When rutile TiO2 ((001) film at -0.5% biaxial strain, space group P42/mnm) is calculated with LDA (remark: not checked against measurements), the strain energy with respect to the stress-free structure is 1.7 meV per formula unit and the mean biaxial stress (negative if compressive) is -2.0 GPa.